Computed values

r2SCAN gives Mg5Pd4Pt (space group P4/mmm) (remark: elastically unstable) a ρ of 7.88 g/cm3.